Computed values

r²SCAN+rVV10 gives the (211) surface of RhHg2 in P4/mmm, tetragonal an E_surf of 1.31 J/m².

r²SCAN predicts that the (110) surface of Ca2Ge3O8 in C2/m, monoclinic has an E_surf of 0.98 J/m².

r²SCAN predicts that the (12-30) surface of In2Si4O9 in P63/m, hexagonal has an E_surf of 0.92 J/m².

r²SCAN+rVV10 gives the (211) surface of K2Cd3Te4 in Pnma an E_surf of 0.39 J/m².

r²SCAN predicts that the (10-12) surface of Ni3Ga2GeSi3 in P3m1 (no spin) has an E_surf of 1.24 J/m².

r²SCAN+U gives the (21-31) surface of Na2CrO4 in R-3 (no spin) an E_surf of 0.35 J/m².

r²SCAN predicts that the (001) surface of HfZrSiN4 in Imma, orthorhombic has an E_surf of 1.41 J/m².

r²SCAN+rVV10 gives the (110) surface of LiGdHg6Cd4Te4Se8 in P1 an E_surf of 0.31 J/m².